First-principles data

IrNiScY in No. 216 was studied in MACE-MPA-0 (machine-learned potential), where its Voigt–Reuss–Hill shear modulus equals 38.80 GPa, its Hill-averaged Young's modulus equals 104.7 GPa, its elastic stiffness constant C11 equals 172.2 GPa, its elastic stiffness constant C12 equals 86.94 GPa, its elastic stiffness constant C44 equals 36.44 GPa and its Poisson's ratio (Hill) equals 0.349.